According to LDA, cesium silver oxide (CsAgO2) in C2/c, #15 has a B_0 of 36 GPa.
According to PET-OMat-S (machine-learned potential), W4C2SiGe in P-6m2 has a B_0 of 231 GPa.
According to PBE0, sodium barium bismuth antimonide (Na2Ba2BiSb) in P-4m2, #115 has a B_0 of 22 GPa.
At the PBEsol level, SrGa2B2N in I4/mmm shows a B_0 of 103 GPa.
At the PBEsol level, ZrVIr in Imma shows a B_0 of 221 GPa.
At the PBEsol level, K3SeO4H in P-43m shows a B_0 of 26 GPa.
According to MACE-MPA-0 (machine-learned potential), lithium barium tin oxide (Li2BaSnO4) in I-42m, #121 has a B_0 of 67 GPa.
According to PBEsol, S2 Se1 Te2 Zn5 in R3m, #160 has a B_0 of 61 GPa.
At the optPBE-vdW level, intermetallic MnFe2Ru in I4/mmm, #139 shows a B_0 of 280 GPa.
According to HISS, yttrium scandium tungsten oxide (Y4Sc2WO12) in P1, #1 has a B_0 of 164 GPa.
At the MACE-MPA-0 (machine-learned potential) level, intermetallic V6Mo in R-3, #148 shows a B_0 of 193 GPa.
According to rev-vdW-DF2, HfSi2S6 in P-31m has a B_0 of 41 GPa.
At the MACE-MPA-0 (machine-learned potential) level, barium strontium palladium arsenide (BaSrPd2As2) in P-3m1, #164 shows a B_0 of 62 GPa.
According to HSE06, intermetallic Nb5Pt in C2/m, #12 has a B_0 of 207 GPa.
At the MACE-MPA-0 (machine-learned potential) level, Ba1 Hf1 O8 Sb2 in C2/m, #12 shows a B_0 of 41 GPa.
According to PBEsol, intermetallic LaZnInGa2 in Imm2, #44 has a B_0 of 73 GPa.
According to PBEsol, BeAu2SiTe4 in I-4 has a B_0 of 61 GPa.
According to PBEsol, intermetallic Pt3Au2Cu in P-3m1, #164 has a B_0 of 229 GPa.
At the PBEsol level, Co1 Ge2 Ni1 Si2 in R-3m, #166 shows a B_0 of 153 GPa.
According to PET-MAD-S 1.6 (machine-learned potential), intermetallic V2W in P-3m1, #164 has a B_0 of 177 GPa.
According to PBEsol, PdAlSb in F-43m has a B_0 of 109 GPa.
At the PET-OMat-S (machine-learned potential) level, intermetallic Cs4BeBi2 in R-3m, #166 shows a B_0 of 8 GPa.
At the PBEsol level, intermetallic YNi3ZnAl in P2/m, #10 shows a B_0 of 136 GPa.
At the PBEsol level, intermetallic HfTiW6 in Cmmm, #65 shows a B_0 of 258 GPa.